rhombohedral sulphur in R-3, P = 1.5 GPa
functional: HSE06+D3
change in volume: -14.18 %

FeCoSi in Pnma, P = 2.5 GPa
functional: PBEsol
remark: doubtful: the cells may be in different spin or electronic states, so their differences needn't come from the stated change
change in volume: -2.342 %

Ga3AlTeSe3 in P3m1, at 4 GPa
functional: HSE06+D3
change in volume: -10.89 %

MoH3F3 in R3m, P = 8 GPa
functional: HSE06+D3
change in volume: -6.952 %

In4Ga2Te3Se3 in P3m1, P = 2 GPa
functional: HSE06+D3
change in volume: -7.497 %

SiGe7 in P-4m2, P = 3 GPa
functional: r2SCAN
change in volume: -3.605 %

manganese metal in P6_3/mmc, P = 5 GPa
functional: r2SCAN
change in volume: -1.565 %

C6H4BrNO in P2_1, P = 1 GPa
functional: r2SCAN+D3(BJ)
remark: doubtful: two programs disagree under rVV10
change in volume: -7.918 %

Ta6Mo in I4/mmm, P = 3 GPa
functional: r2SCAN
change in volume: -1.369 %

CoAuSn in I4/mmm, P = 6 GPa
functional: r2SCAN
change in volume: -3.995 %

gamma-Ba4Ta2O9 in P6_3/m, P = 8 GPa
functional: r2SCAN
change in volume: -7.731 %

wurtzite gallium(III) phosphide in P6_3mc, P = 4 GPa
functional: HSE06
change in volume: -4.055 %

Sc3InAlN5 in R3m, P = 4 GPa
functional: r2SCAN
change in volume: -1.766 %

Ga4Se3S in P6_3mc, P = 6 GPa
functional: HSE06+D3
change in volume: -11.81 %

3R-tantalum(IV) selenide, P = 4 GPa
functional: r2SCAN+D3(BJ)
change in volume: -7.154 %

Sc4AgGa2In in R-3m, P = 8 GPa
functional: r2SCAN
change in volume: -7.891 %